Calculated properties

hexagonal La2O3 in P-3m1, Hf on La's site next to a vacancy of La, charge +1, spin 1/2, about C1 symmetry, nucleus: La with 7 O at 2.28 to 2.80 Å, 4.0 Å from the atom with the most spin
functional: DFT-HSE06
remark: a lower, rearranged state exists
spin density integrated over the atom's Voronoi cell: -0.001 electrons
integrated d spin density inside the atomic PAW sphere: -0.001 electrons